First-principles data

Within RPBE//rev-vdW-DF2, the dissociation of adsorbed CH3CH2OH into adsorbed CH3CHOH and H on CH2CHCH2-precovered Rh(111) (3.0 CH2CHCH2 per nm²) (simulation cell of 1.01 nm² in the surface plane) (remark: not checked against measurements) is found to have an energy of reaction with all species adsorbed separately of 0.62 eV.